Calculated properties

F_O in low-density a-InGaZnO4 (5.53 g/cm³), threefold O site in the pristine host, with Ga at 1.86 Å, Zn at 1.96 Å and In at 2.11 Å by HSE06 (relaxed in HSE06) (remark: a learned potential made the glass; not checked against measurements; one site in one model; includes a lasting rearrangement of the glass) => charge-state transition level (+1/-1) under the CBM -0.23 eV